ordered Mg0.2Cd0.8S0.6Te0.2Se0.2 (Pm) | PET-OMAD-S (machine-learned potential) | transverse sound velocity vt of the polycrystalline aggregate 1.760 km/s | elastic Debye temperature θD 197.3 K
Al2GaN3 (010) surface (Cc), 9.4 Å thick | SevenNet-0 (machine-learned potential) | surface formation energy 1.93 J m-2